We ran r²SCAN+rVV10 on aniline adsorbed on fluorinated monoclinic ZrO2(-111), with 18.0 F per nm² (associative (non-dissociative) adsorption at 0.75 nm⁻²) (remark: the surface is metastable, as it has a lower form; a bond of the surface opens) and found that its deformation energy of the substrate is 0.57 eV, its ΔE_def of the adsorbate is 0.08 eV, its adsorbate-surface interaction energy E_int at the adsorbed geometry is -2.05 eV and its change in nonlocal dispersion energy on adsorption is -0.43 eV.
We ran r²SCAN+rVV10 on ZrCl4 on the bare iridium (111) surface (associative (non-dissociative) adsorption at 0.98 nm⁻²) and found that its deformation energy of the substrate is 0.29 eV, its ΔE_def of the adsorbate is 2.56 eV, its adsorbate-surface interaction energy E_int at the adsorbed geometry is -5.26 eV, its change in nonlocal dispersion energy on adsorption is -0.84 eV, its change in zero-point energy upon adsorption is 0.03 eV and its highest harmonic wavenumber of the adsorbate is 382 cm⁻¹.
We ran r²SCAN+rVV10 on CoCp2 adsorbed on amorphous Si3N4 with 4.3 NH2 and 4.3 NH per nm² (associative (non-dissociative) adsorption at 0.86 nm⁻²) (remark: one small patch, and a learned potential made the glass; the surface is metastable, as it has a lower form) and found that its deformation energy of the substrate is 0.02 eV, its ΔE_def of the adsorbate is 0.01 eV, its adsorbate-surface interaction energy E_int at the adsorbed geometry is -0.75 eV and its change in nonlocal dispersion energy on adsorption is -0.45 eV.
When BH3 on the bare NiAl(110) surface (associative (non-dissociative) adsorption at 1.08 nm⁻²) is calculated with r²SCAN+rVV10, the deformation energy of the substrate is 0.14 eV, the ΔE_def of the adsorbate is 1.59 eV, the adsorbate-surface interaction energy E_int at the adsorbed geometry is -3.59 eV, the change in nonlocal dispersion energy on adsorption is -0.16 eV, the change in zero-point energy upon adsorption is 0.07 eV and the highest harmonic wavenumber of the adsorbate is 2552 cm⁻¹.